Computed values

compound; symmetry; system; functional; remark; result
MgCa2Li4Si2N6; C2/m; O incorporated on the N sublattice (O(N)), site 8j at 0.18 0.14 0.25, in the growth that favours it most; r²SCAN with HSE06 band edges; further charges may be stable; "defect formation energy of the +1 charge state for EF at the valence band edge -1.49 eV; defect formation energy of the -1 charge state for EF at the valence band edge 7.01 eV"
pyrite-type CdS2; -; Br incorporated on the S sublattice (Br(S)), in the growth that favours it most; r²SCAN with HSE06 band edges; -; "defect formation energy of the +1 charge state for EF at the valence band edge 1.44 eV; defect formation energy of the 0 charge state for EF at the valence band edge 1.55 eV; defect formation energy of the -1 charge state for EF at the valence band edge 2.25 eV"
SnS2; Fd-3m; Nb on Sn's site, in the growth that favours it most; r²SCAN with HSE06 band edges; further charges may be stable; "defect formation energy of the +1 charge state for EF at the valence band edge -0.34 eV; defect formation energy of the 0 charge state for EF at the valence band edge 1.01 eV; defect formation energy of the -1 charge state for EF at the valence band edge 2.69 eV; defect formation energy of the -2 charge state for EF at the valence band edge 5.03 eV; defect formation energy of the -3 charge state for EF at the valence band edge 7.59 eV"
Ag2MgSiSe3S; Cm; Sr on Ag's site, in the growth that favours it most; r²SCAN with HSE06 band edges; -; "defect formation energy of the +1 charge state for EF at the valence band edge 0.57 eV; defect formation energy of the 0 charge state for EF at the valence band edge 2.43 eV; defect formation energy of the -1 charge state for EF at the valence band edge 4.66 eV"
monoclinic HfO2; -; interstitial Li atom (Li(i)), in the growth that favours it most; r²SCAN with HSE06 band edges; further charges may be stable; defect formation energy of the +1 charge state for EF at the valence band edge -3.25 eV
Pb3ZrTi2O9; Cm; N on O's site, site 4b at 0.2 0.25 -0.03, in the growth that favours it most; r²SCAN with HSE06 band edges; -; "defect formation energy of the +3 charge state for EF at the valence band edge 1.20 eV; defect formation energy of the +2 charge state for EF at the valence band edge 1.59 eV; defect formation energy of the +1 charge state for EF at the valence band edge 2.85 eV; defect formation energy of the 0 charge state for EF at the valence band edge 3.48 eV; defect formation energy of the -1 charge state for EF at the valence band edge 4.21 eV"
AgBS2; R3c; interstitial H atom (H(i)), in the growth that favours it most; r²SCAN with HSE06 band edges; -; "defect formation energy of the +1 charge state for EF at the valence band edge 0.33 eV; defect formation energy of the 0 charge state for EF at the valence band edge 2.38 eV; defect formation energy of the -1 charge state for EF at the valence band edge 2.70 eV"
Li2GeF6; P42/mnm; O on F's site, site 4f at 0.28 0.28 0, in the growth that favours it most; r²SCAN with HSE06 band edges; -; "defect formation energy of the +1 charge state for EF at the valence band edge 0.25 eV; defect formation energy of the 0 charge state for EF at the valence band edge 1.92 eV; defect formation energy of the -1 charge state for EF at the valence band edge 6.59 eV"
Ag2Cd3P10 (silver cadmium phosphide); R3m; Si incorporated on the P sublattice (Si(P)), site 3a at 0 0 0.53, in the growth that favours it most; r²SCAN with HSE06 band edges; -; "defect formation energy of the +1 charge state for EF at the valence band edge 1.42 eV; defect formation energy of the 0 charge state for EF at the valence band edge 1.12 eV; defect formation energy of the -1 charge state for EF at the valence band edge 1.69 eV"
sulvanite-type Cu3VTe4; P-43m; V vacancy, in the growth that favours it most; r²SCAN+rVV10 with HSE06 band edges; further charges may be stable; "defect formation energy of the +1 charge state for EF at the valence band edge 1.37 eV; defect formation energy of the 0 charge state for EF at the valence band edge 1.59 eV; defect formation energy of the -1 charge state for EF at the valence band edge 2.12 eV; defect formation energy of the -2 charge state for EF at the valence band edge 2.92 eV; defect formation energy of the -3 charge state for EF at the valence band edge 4.22 eV; defect formation energy of the -4 charge state for EF at the valence band edge 5.71 eV"
SnAg2TeS2; Imm2; Te-on-S antisite defect (Te(S)), in the growth that favours it most; r²SCAN+rVV10 with HSE06 band edges; -; "defect formation energy of the +1 charge state for EF at the valence band edge 0.30 eV; defect formation energy of the 0 charge state for EF at the valence band edge 0.04 eV"
MgAg2GeO4; I-4; Li incorporated on the Mg sublattice (Li(Mg)), in equilibrium with the phases into which the crystal would decompose; r²SCAN with HSE06 band edges; further charges may be stable; "defect formation energy of the 0 charge state for EF at the valence band edge 0.66 eV; defect formation energy of the -1 charge state for EF at the valence band edge 1.67 eV"